Simulation summary

formula & symmetry & system & lab value & theory & calculated energy band gap [eV] \\
\hline
Mg$_3$P$_2$(11$\bar{2}$0) & P$\bar{3}$m1 & 6.2 Å film & bulk Mg3P2 (Ia-3): band gap 1.6 eV (approximate value) & LAK & 1.31 \\
BiTl$_{2}$AsCl$_{8}$ & Immm, No. 71 & - & - & HSEsol & 1.83 \\
MgS$_2$(11$\bar{2}$0) & R$\bar{3}$m & 10.0 Å film & - & r2SCAN+D4 & 1.41 \\
2H-SiC(10$\bar{1}$0) & - & 13.3 Å film, hydrogen-capped & bulk SiC (2H, P63mc): band gap 3.2 eV & HSE06@PBE & 3.59 \\
VNbC$_2$(110) & P4/mmm & 6.5 Å film & - & GGA-PBE & 0.00 \\
GaSc$_3$SeTe$_5$ & Pm & - & - & GGA-PBE & 0.00 \\
NbWS$_4$ & Pmmn & - & - & GGA-PBE & 0.00 \\
Sr$_2$CdHg & Fm$\bar{3}$m & - & - & GGA-PBE & 0.00 \\